DFT results

We ran HSE06 on In substituting for Si at the C54-TiSi$_{2}$(111)/Si(001) interface (areal density 1.12 × 10¹⁴ cm⁻²) (remark: a nearly equal site gives another shift; an idealized interface; the same calculation in r2SCAN failed its lab check) and found that its segregation energy (from the interior of Si) is -1.33 eV, its segregation energy (from the interior of C54-TiSi2) is -1.67 eV, its partition energy (inside C54-TiSi2 less inside Si) is 0.34 eV and its shift of the electron barrier (doped less clean) is 0.14 eV. When Au(001)/GaAs(001) contact with Pt substituted for Au at the interface (areal density 1.56 × 10¹⁴ cm⁻²) is calculated with HSE06 (remark: an idealized interface; the same calculation in r2SCAN failed its lab check on Si and Ge), the segregation energy (from the interior of Au) is -0.41 eV.